Simulation summary

rutile SnO₂ [P4₂/mnm, No. 136], vanadium at the Sn position, lowest-energy structure taken separately for each charge by DD-r2SCAN (remark: the supercell may bias an open shell's anisotropy; not checked against measurements) -> rate of change of formation energy with (001) in-plane biaxial tensile strain at charge 0 114 meV/%, ∂E_form/∂ε for [100] uniaxial loading with free lateral relaxation, tensile strain positive, charge 0 23 meV/%
HfO₂ [Pca2₁, No. 29], interstitial H neighboring Ti at the Hf position, charge +1, C1 symmetry, local vibrational mode: the 2nd highest of 3, a bend or wag of H across its bond to O by r2SCAN meta-GGA -> KE(defect H)/KE(mode) 0.92, mode kinetic energy fraction on O at 0.98 Å from the defect's H 0.05
BN [F-43m], C on N's site next to Mg on B's site, charge -1, spin 1/2, about C3v symmetry, nucleus: N with 4 B at 1.55 to 1.58 Å, 2.6 Å from the atom with the most spin, mean of 6 alike by DD-PBE0 on HSE06 geometries -> ¹⁴N isotropic hyperfine coupling constant 1.06 MHz, axial part b of the ¹⁴N hyperfine interaction (A∥ = a_iso + 2b) 0.40 MHz, integrated spin magnetization in the atom's Voronoi volume 0.004 electrons
α-cristobalite SiO2(101) with 4.9 single silanols per nm², etch step (*O)SnF3 + HF(g) → *OH + SnF4(g) (HF breaking the last Sn-O back bond; once the site has reacted with 2 HF; Sn in place of the reacting Si atom; the site also has a dative bond to *OH), 1.63 nm² cell by HSE06-D3(BJ)//r2SCAN+rVV10 -> computed thin-slab bandgap (before the etch step, surface states included) 6.84 eV, slab valence band maximum (VBM) including surface states, relative to vacuum, before reaction -9.62 eV, energy of the lowest unoccupied state of the initial slab, referenced to vacuum -2.78 eV, computed thin-slab band gap including surface states after the reaction step and removal of any gaseous product 7.51 eV, position of the slab's highest occupied electronic level after the step and loss of any gaseous product (vacuum level set to zero) -8.90 eV, slab LUMO energy vs. vacuum after reaction, with any gas-phase product removed -1.40 eV
alpha-Al₂O₃ [R3̄c, No. 167], interstitial Pt, charge +4, atom: Al with 6 O at 1.77 to 2.07 Å, 2.4 Å from the defect by r2SCAN meta-GGA (remark: metastable, as the same atoms form a lower defect) -> ground-state Bader charge of Al 2.49 e, Bader charge difference Δq of Al (defective minus pristine crystal) -0.02 e
indium zinc oxide (amorphous, 1 In per 5 Zn), O atom (bonded to 1 In and 3 Zn; 3.81 Å from the defect) at interstitial H (charge -1; as H on metal; nearest metals Zn at 1.6 Å, Zn at 1.6 Å, Zn at 2.6 Å, Zn at 2.7 Å and Zn at 2.9 Å) by LAK on r2SCAN geometries (remark: such values missed their lab check; a learned potential made the glass; the structure isn't a minimum in HSE06; usually not the lowest form at this charge; includes a lasting rearrangement of the glass) -> ¹⁷O quadrupolar coupling constant C_Q -1.54 MHz
near-interface Si_Hf plus H in an a-HfO₂/a-InGaZnO₄ stack, at a depth of 2.6 Å in amorphous HfO₂ from interface 1 by r2SCAN meta-GGA (remark: one site in one model; includes a wider rearrangement of the stack; its depth differs with its charge; not checked against measurements) -> H binding energy with E_F at midgap of a-InGaZnO₄ (free-atom reference, positive = bound) 4.60 eV
reaction Ir(MeCp)(cod)* → Ir(cyclo[C(CH2)CHCHCHCH])(cod)* + H* on Ir(211) precovered with 1.1 (MeCp) per nm², 1.82 nm² cell, cod: 1,5-cyclooctadiene by r2SCAN+rVV10//rev-vdW-DF2 (remark: the same calculation in rev-vdW-DF2 missed its lab check on clean surfaces' barriers; an adsorbate's ring lies on the surface, and has nearly left its metal) -> activation barrier relative to the adsorbed reactant 0.23 eV
the first transition state in the aqueous cleavage of the Si-Si bond of Si(OH)3-SiH2SiH3 (a cluster model of silicon) by HF, 3 further explicit waters, etchant at 1 mol/L, associative path; at this point: Si-F forms by B3LYP-D4/C-PCM -> distance between the central Si and the leaving Si 2.337 Å, magnitude of the imaginary frequency ν‡ 139 cm-1, Si-F distance (forming bond) 2.160 Å, bond angle between the attacking and departing groups 79 deg
reaction Ti(CH3)Cp2* → Ti(CH3)(Cp)* + (Cp)* on Si-terminated TiSi(210) (axes b < c < a) by rev-vdW-DF2 (remark: this method missed its lab check; the barrier may be too low, as DFT didn't follow the whole path) -> activation barrier relative to the adsorbed reactant 0.21 eV
halite-type Zn₀.₆₇Mg₀.₃₃O with calcium replacing 4.17% of the host cations, relaxed lattice parameters and positions (zero stress), one Zn₃₀Mg₁₆Ca₂O₄₈ SQS, no configurational averaging by r2SCAN+rVV10 -> average effective coordination number of Zn 6.0, mean bond distance of Zn to its bonded neighbours 2.132 Å, average effective coordination number of Mg 6.0, mean bond distance of Mg to its bonded neighbours 2.106 Å, average effective coordination number of Ca 6.0, mean bond distance of Ca to its bonded neighbours 2.243 Å
V_O defect in the vicinity of the interface between Al₂O₃ and the Ga-terminated (001) surface of GaAs, 5.9 Å into the amorphous Al2O3 from interface 2, the lower cation-terminated (001) face of GaAs against Al2O3, at a site bonded to 3 Al by HSE06 hybrid DFT (remark: one site in one model) -> net magnetic moment (spin only) in charge state +2 0.00 μ_B, minimum aluminum–aluminum separation across the vacancy in the +2 charge state 2.93 Å
NHMe2/Ru(101̄0) (bare surface), adsorbed without dissociation, 1.09/nm² by vdW-DF2 -> shortest adsorbate–surface N–Ru distance 2.31 Å
the gas-phase abstraction Ga(CH3)3 + CF3 → Ga(CH2)(CH3)2 + CHF3 by ωB97X-D3(BJ) -> internuclear separation of the reacting C–H bond in the first reactant 1.10 Å, Mayer bond order (MBO) of the reactive C–H bond in the first reactant 0.95, Hirshfeld atomic charge on gallium in reactant 1 0.52 e, net atomic charge on the first reactant's reaction-site C from Hirshfeld population analysis -0.29 e
CNH₂* decomposition to NH₂* + C* on Si-terminated HfSi (210) (axes ordered b < c < a) by optB88-vdW//rev-vdW-DF2 (remark: not checked against measurements; the surface itself rearranges) -> ΔE_r (each adsorbed species calculated separately) -0.06 eV
beta-Ga₂O₃, vacancy on the Ga sublattice neighboring Mg at the Ga position, 4-fold O-coordinated Ga site (mean distance 1.84 Å) and 6-fold O-coordinated Ga site (mean distance 2.00 Å), total magnetic moment 2 μB for q = -2 and 1 μB for q = -3, metastable configuration for q = -3 by HISS (remark: the pair isn't bound at some charges; the host also self-traps holes; its two charges lie on unlike sites; such values missed their lab check) -> PL band width W(0 K) for hole capture by the -3 state 0.60 eV